Compound  Space group  Case  Theory  Remark  Result
SiGe11  P3m1  thallium replacing silicon (Tl_{Si}), substitution level 1/4  r²SCAN+rVV10  doubtful: the moment doesn't fit the electron count, so bands are partly filled on this k-mesh  M_tot per cell 0.567 μ_B; largest atomic spin magnetic moment 0.042 μ_B
NaAgLi2S2  P-4m2  -  LAK  -  enthalpy of mixing ΔH_mix from the F-43m end members NaLiS and AgLiS 0.055 meV/atom
Ga7AlSbP2As5  Pm  -  PET-MAD-S 1.6 (machine-learned potential)  -  Hill shear modulus 40.67 GPa; VRH-averaged elastic modulus E 101.0 GPa; maximum zone-centre vibrational frequency of the computational cell 400.6 cm⁻¹; enthalpy of mixing ΔH_mix from the Pm end members Ga7AlP3As5 and Ga7AlSb3As5 9.999 meV/atom
YAlScGaN4  Cm  -  PBEsol  -  transverse sound velocity vt of the polycrystalline aggregate 3.809 km s⁻¹; Debye temperature from elastic constants 555.2 K; orientationally averaged effective hole mass (harmonic average) 0.410 m_e